Computed values

DFT-r2SCAN predicts that the sodium cerium plutonium sulfide Na$_{4}$Ce$_{3}$PuS$_{8}$ (R$\bar{3}$m, No. 166) has a volume per atom of 25 A^3/atom.